Q: What does B2GP-PLYP-D3(BJ)//ωB97X-D3(BJ) give for the gas-phase dissociation MoF5(NHMe) → MoF4(NHMe) + F (remark: not checked against measurements)?
A: The dissociation energy at 0 K is 3.38 eV.

Task: estimate the PBE0-D3(BJ)//ωB97X-D3(BJ) result for the gas-phase bond fission of SiFCl3 yielding SiCl3 + F (remark: not checked against measurements).
Answer: dissociation energy at 0 K 6.33 eV

Q: What does r2SCAN-D4//ωB97X-D3(BJ) give for the gas-phase dissociation PH2(SiMe3) → PH2 + SiMe3 (remark: not checked against measurements)?
A: The dissociation energy at 0 K is 3.01 eV.

Task: estimate the CCSD(T)//ωB97X-D3(BJ) result for the gas-phase dissociation SiBr(OMe) → SiBr + OCH3 (remark: not checked against measurements).
Answer: dissociation energy at 0 K 4.78 eV

Task: estimate the CCSD(T)//ωB97X-D3(BJ) result for the dissociation of gaseous Ir(C2H4)(CO) into Ir(C2H4) and CO (remark: not checked against measurements).
Answer: dissociation energy at 0 K 2.26 eV

Task: estimate the CCSD(T)//ωB97X-D3(BJ) result for the gas-phase dissociation Ir(N2) → Ir + N2 (remark: not checked against measurements).
Answer: dissociation energy at 0 K 0.92 eV

Task: estimate the B2GP-PLYP-D3(BJ)//ωB97X-D3(BJ) result for the gas-phase bond fission of MoSF yielding MoS + F (remark: not checked against measurements).
Answer: dissociation energy at 0 K 5.73 eV

Task: estimate the ωB97M-V//ωB97X-D3(BJ) result for the gas-phase dissociation MoPhCl5 → MoPhCl4 + Cl (remark: not checked against measurements).
Answer: dissociation energy at 0 K 0.94 eV

Task: estimate the ωB97M-V//ωB97X-D3(BJ) result for the gas-phase bond fission of GeCl2Br yielding GeCl2 + Br (remark: not checked against measurements).
Answer: dissociation energy at 0 K 1.26 eV

Q: What does ωB97M-V//ωB97X-D3(BJ) give for the dissociation of gaseous Rh(CO)2 into Rh(CO) and CO (remark: not checked against measurements)?
A: The dissociation energy at 0 K is 1.24 eV.

Task: estimate the B2GP-PLYP-D3(BJ)//ωB97X-D3(BJ) result for the gas-phase dissociation Ni(CO)3(SMe2) → Ni(CO)2(SMe2) + CO (remark: not checked against measurements).
Answer: dissociation energy at 0 K 1.57 eV

Q: What does r2SCAN-D4//ωB97X-D3(BJ) give for the gas-phase dissociation InH2(SiMe3) → InH(SiMe3) + H (remark: not checked against measurements)?
A: The dissociation energy at 0 K is 2.85 eV.

Q: What does ωB97M-V//ωB97X-D3(BJ) give for the gas-phase dissociation HfCpCl2 → HfCl2 + Cp (remark: not checked against measurements)?
A: The dissociation energy at 0 K is 4.54 eV.

Q: What does B2GP-PLYP-D3(BJ)//ωB97X-D3(BJ) give for the dissociation of gaseous GaH2(OH) into GaH2 and OH (remark: not checked against measurements)?
A: The dissociation energy at 0 K is 4.62 eV.

Task: estimate the B2GP-PLYP-D3(BJ)//ωB97X-D3(BJ) result for the gas-phase dissociation SbH2(OMe) → SbH(OMe) + H (remark: not checked against measurements).
Answer: dissociation energy at 0 K 2.65 eV

Q: What does B2GP-PLYP-D3(BJ)//ωB97X-D3(BJ) give for the gas-phase dissociation ZrF3(NMe2) → ZrF3 + NMe2 (remark: not checked against measurements)?
A: The dissociation energy at 0 K is 3.96 eV.

Task: estimate the r2SCAN-D4//ωB97X-D3(BJ) result for the gas-phase dissociation InOF → InF + O (remark: not checked against measurements).
Answer: dissociation energy at 0 K 2.20 eV

Task: estimate the r2SCAN-D4//ωB97X-D3(BJ) result for the gas-phase bond fission of BCl2I yielding BCl2 + I (remark: not checked against measurements).
Answer: dissociation energy at 0 K 3.29 eV

Task: estimate the r2SCAN-D4//ωB97X-D3(BJ) result for the gas-phase dissociation OEt → HCHO + CH3 (parent molecule: ethoxyl radical) (remark: not checked against measurements; a structure keeps a stray imaginary mode).
Answer: dissociation energy at 0 K 0.62 eV

Task: estimate the r2SCAN-D4//ωB97X-D3(BJ) result for the gas-phase dissociation nPrSH → nPr + SH (parent molecule: 1-propanethiol) (remark: not checked against measurements).
Answer: dissociation energy at 0 K 2.90 eV

Task: estimate the B2GP-PLYP-D3(BJ)//ωB97X-D3(BJ) result for the gas-phase bond fission of SeCl(SH) yielding Se(SH) + Cl (remark: not checked against measurements).
Answer: dissociation energy at 0 K 2.31 eV

Q: What does r2SCAN-D4//ωB97X-D3(BJ) give for the gas-phase bond fission of TaOF yielding TaO + F (remark: not checked against measurements)?
A: The dissociation energy at 0 K is 6.16 eV.

Q: What does ωB97M-V//ωB97X-D3(BJ) give for the gas-phase dissociation OsCl → Os + Cl (remark: not checked against measurements; includes a large, rough spin-orbit shift)?
A: The dissociation energy at 0 K is 3.53 eV.

Q: What does PBE0-D3(BJ)//ωB97X-D3(BJ) give for the gas-phase dissociation SiF3(dmae) → SiF3 + dmae (dmae: 2-dimethylaminoethoxo) (remark: not checked against measurements)?
A: The dissociation energy at 0 K is 5.23 eV.